W2Mn2Al11 in P-1
functional: r2SCAN
volume per atom: 14.8 Å^3/atom

Lu2NiPd in P4/mmm, wavelength: 633, thickness: 10
functional: r2SCAN, for the best-conducting or the mean polarisation
remark: above a zero of ε1 at 2.62 eV that is too damped to count
first plasmon energy E_p (best-conducting or mean polarisation): 12.55 eV

Cs2Rh2AuBi2 in I4/mmm
functional: r2SCAN
signed spin polarisation of the current (majority +, minority −): 0.0 %
minimum directional plasma frequency: 1.43 eV
largest principal value of the plasma frequency tensor: 2.80 eV
resistivity–MFP product: 45.9 10⁻¹⁶ Ω m²
(ρλ)_min (best transport axis): 34.2 10⁻¹⁶ Ω m²
(ρλ)_max (worst axis): 146.8 10⁻¹⁶ Ω m²

ScTaS4 in P2/m
functional: r2SCAN, of the electrons alone, at long wavelengths
n: 3.149
double refraction: 1.432